DFT results

When Mg7Au2In (I4/mmm) is calculated with BLYP, the N(E) within ~0.4 eV of EF is 0.379 states/eV per atom. When a neutral missing Fe atom (V_Fe) in Fe3Sn7 (Im-3m) (40-atom cell, Sn-rich) is calculated with DFT (r2SCAN), the formation energy E_f is 0.53 eV. We ran DFT (r2SCAN) on a neutral As-on-Ti antisite in Ti4As3 (I-43d) (28-atom cell) and found that its average outward relaxation of the first-neighbor shell around the defect is 0.016 angstrom and its maximum atomic displacement in the host lattice is 0.229 angstrom. We ran HISS on the (100) surface plane of Au3Ag5 (I-4m2) (8.1 Å film) (remark: doubtful: it includes the strain energy of another functional's geometry) and found that its surface energy per unit area is 0.95 J m⁻². We ran HISS on a neutral missing Ga atom (V_Ga) (6-fold site) in Mg2Ga3AlO8 (C2/m) (28-atom cell) and found that its theoretical maximum gap around the Fermi energy is 2.756 eV, its theoretical electronic gap between occupied and empty levels is 0.000 eV, its net spin magnetisation per cell is 3 μB and its highest spin moment of any atom is 0.717 μB. We ran DFT (r2SCAN) on Ag2AlBS4 (C2) and found that its median optical transition energy E_med is 6.488 eV. When Pd-site Zn (Zn_Pd) in Ca4PdAg (P4/mcc) (1 in 4) is calculated with DFT (r2SCAN), the ΔE_sub is 1.10 eV. We ran vdW-DF2 on MgCoF5 (C2/c) (remark: not the ground state) and found that its highest spin moment of any atom is 3.115 μB. When the (100) surface plane of LaAuZn2Ge (I4mm) (6.3 Å film) is calculated with DFT (r2SCAN) (remark: doubtful: the cell's symmetry or starting geometry may have kept it from a lower structure), the surface energy per unit area is 1.21 J m⁻². We ran hybrid DFT (HSE06) on Sb-site Pb (Pb_Sb) in a sheet of Sb2Te3 (25% Pb) and found that its theoretical maximum gap around the Fermi energy is 1.058 eV and its theoretical electronic gap between occupied and empty levels is 0.000 eV. We ran MS1 on the (11-20) surface plane of Pb2CdSeTe2 (P3m1) (4.4 Å film) and found that its theoretical energy band gap is 1.23 eV. We ran hybrid DFT (HSE06) on AgSbS3 (C2/m) (remark: doubtful: it includes the strain energy of another functional's geometry) and found that its formation energy per atom is -0.05 eV/atom.